Simulation summary

[r2SCAN+rVV10] CdCl3Tl (No. 62): mean atoms-in-molecules (AIM) basin volume for Tl = 28.8 Å³, mean atoms-in-molecules (AIM) basin volume for Cd = 15.9 Å³, mean atoms-in-molecules (AIM) basin volume for Cl = 28.0 Å³
[r2SCAN+U+rVV10] Br7Cr3S (No. 156): effective density of states at the valence band edge at room temperature = 2.6e+20 cm^-3, energy separation to the next valence band of the same spin = 0.00 eV, depth of the opposite-spin valence-band top below the VBM = 0.20 eV
[r2SCAN shifted to the HSE06 gap] GaLaOS2 (No. 29): RI at 589 nm (along a) = 2.33, n (E ∥ b, λ = 589 nm) = 2.47, index of refraction for c-polarized light (589 nm) = 2.37
[r2SCAN+rVV10] C4H10O6Zn (C2/c): mean Bader charge on zinc atoms = 1.40 e, mean Bader charge on hydrogen atoms = 0.31 e, mean Bader charge on carbon atoms = 0.79 e, mean Bader charge on oxygen atoms = -1.27 e